DFT results

crystal & symmetry & system & functional & remark & result \\
\hline
hexagonal boron nitride & - & interstitial Pd & HSE06 & a lower state may be missing; this method missed its lab check on levels & 0–0 transition energy for electron capture starting from charge state +1 3.99 eV; reorganization energy for electron capture by the q = +1 defect 0.55 eV; mean energy of the phonons coupled to electron capture by a center of charge +1 97 meV; configuration-coordinate crossing-point barrier for electron capture by the +1 charge state 5.45 eV; emission peak energy for radiative electron capture in charge state +1 3.45 eV; FWHM at 300 K of the luminescence from electron capture by a centre of charge +1 0.56 eV \\
cubic aluminium phosphide & - & Sb replacing Al & DD-RSH-CAM & - & ZPL energy for hole capture by the +1 charge state 1.41 eV; Franck–Condon relaxation energy on hole trapping by the +1 charge state 0.35 eV; mean energy of the phonons coupled to hole capture by a centre of charge +1 41 meV; lower limit of the Huang-Rhys parameter for hole capture at q = +1 8.4; classical barrier ΔE_b for non-radiative hole capture in the +1 charge state 0.81 eV; E_em (radiative h⁺ capture, initial charge +1) 1.06 eV \\
YAG (yttrium aluminum garnet) & Ia-3d, cubic & interstitial Ti & r2SCAN with HSE06 band edges & a lower state may be missing; an unsure finite-size correction & 0–0 transition energy for electron capture starting from charge state +4 3.34 eV; reorganization energy for electron capture by the q = +4 defect 1.45 eV; mean energy of the phonons coupled to electron capture by a center of charge +4 61 meV; configuration-coordinate crossing-point barrier for electron capture by the +4 charge state 0.61 eV; FWHM at 300 K of the luminescence from electron capture by a centre of charge +4 0.77 eV \\
ordered Ga0.25Al0.75P & P-43m, cubic & Bi replacing P, ordered alloy & r2SCAN with HSE06 band edges & - & 0–0 transition energy for electron capture starting from charge state +1 1.99 eV; reorganization energy for electron capture by the q = +1 defect 0.21 eV; mean energy of the phonons coupled to electron capture by a center of charge +1 34 meV; lower-bound estimate of the Huang–Rhys parameter S for electron trapping in charge state +1 6.2; configuration-coordinate crossing-point barrier for electron capture by the +1 charge state 3.79 eV; FWHM at 300 K of the luminescence from electron capture by a centre of charge +1 0.26 eV \\
ordered Hf0.5Zr0.5O2 & Cmmm, orthorhombic & Y replacing Hf & r2SCAN with HSE06 band edges + a polaron self-interaction correction & this method missed its lab check on levels & 0–0 transition energy for electron capture starting from charge state 0 4.71 eV; reorganization energy for electron capture by the q = 0 defect 1.26 eV; mean energy of the phonons coupled to electron capture by a center of charge 0 51 meV; lower-bound estimate of the Huang–Rhys parameter S for electron trapping in charge state 0 25.0; configuration-coordinate crossing-point barrier for electron capture by the 0 charge state 2.34 eV; FWHM at 300 K of the luminescence from electron capture by a centre of charge 0 0.69 eV \\
ordered Ge0.25Si0.75 & P-4m2, tetragonal & Sr replacing Ge, ordered alloy & HSE06 & this method missed its lab check on levels & ZPL energy for hole capture by the -1 charge state 0.50 eV; Franck–Condon relaxation energy on hole trapping by the -1 charge state 0.08 eV; E_em (radiative h⁺ capture, initial charge -1) 0.42 eV; emission FWHM at 300 K for hole capture in charge state -1 0.15 eV \\
C-type yttria & - & B replacing Y, substitutional site 8a, coordination number 6 with O ligands, mean bond length at the site 2.28 Å & r2SCAN with HSE06 band edges + a polaron self-interaction correction & - & 0–0 transition energy for electron capture starting from charge state +1 4.28 eV; reorganization energy for electron capture by the q = +1 defect 1.12 eV; mean energy of the phonons coupled to electron capture by a center of charge +1 49 meV; lower-bound estimate of the Huang–Rhys parameter S for electron trapping in charge state +1 22.7; configuration-coordinate crossing-point barrier for electron capture by the +1 charge state 2.23 eV; FWHM at 300 K of the luminescence from electron capture by a centre of charge +1 0.64 eV \\
wurtzite GaN & P63mc & interstitial Ta & HSE06 & a lower state may be missing; the guest may have taken a host atom's site; this method missed its lab check on levels & ZPL energy for hole capture by the +2 charge state 2.27 eV; Franck–Condon relaxation energy on hole trapping by the +2 charge state 0.57 eV; mean energy of the phonons coupled to hole capture by a centre of charge +2 72 meV; lower limit of the Huang-Rhys parameter for hole capture at q = +2 8.0; classical barrier ΔE_b for non-radiative hole capture in the +2 charge state 1.25 eV; E_em (radiative h⁺ capture, initial charge +2) 1.69 eV \\